First-principles data

Cu₃NbTe₂S₂(310) surface (Cmm2, no. 35) by r²SCAN -> surface energy per unit area 0.6 J m⁻²
B6As (R-3m), (01-12) surface by r2SCAN+rVV10 -> surface energy per unit area 2.6 J m⁻²
Zr₄Rh₂N(210) surface (Fd3̄m, no. 227) by PBEsol -> surface energy per unit area 2.2 J m⁻²
V₅C₂(311̄) surface (C2/c, no. 15) by r²SCAN -> surface energy per unit area 3.1 J m⁻²
Y5HfN6 (C2/m), (131) surface by r²SCAN -> surface energy per unit area 1.2 J m⁻²
ordered Ge₀.₁₂₅Si₀.₈₇₅(310) surface (P4̄3m, no. 215) by r2SCAN+rVV10 -> surface energy per unit area 1.6 J m⁻²
Na3B5O8S (P21/c), (100) surface by r²SCAN -> surface energy per unit area 0.4 J m⁻²
SrPd₃Bi₂(401̄) surface (C2/m, no. 12) by r²SCAN -> surface energy per unit area 0.8 J m⁻²
Bi₁₂MnIn₃O₂₈(301) surface (P1, no. 1) by r²SCAN -> surface energy per unit area 0.6 J m⁻²
Zr₃AlC₂ MAX phase(101̄1) surface by r²SCAN -> surface energy per unit area 2.1 J m⁻²
Rh₂PtSn₄(101̄7) surface (R3̄m, no. 166) by r²SCAN -> surface energy per unit area 1.0 J m⁻²
AcCu3 (P63/mmc), (21-30) surface by r²SCAN -> surface energy per unit area 1.0 J m⁻²